1. Ni2CoPb in F-43m, #216, on the lattice of Ni2CoSn: DFT (LDA) DOS near EF (about ±0.2 eV) 1.123 states/eV per atom, average band velocity magnitude at EF 2.212 10⁵ m/s, maximum local spin moment 0.000 μ_B
2. MnFePtNi in Pmmm, #47: AM05 DOS near EF (about ±0.2 eV) 1.266 states/eV per atom, DOS spin polarization near EF 25.23 %, maximum local spin moment 2.630 μ_B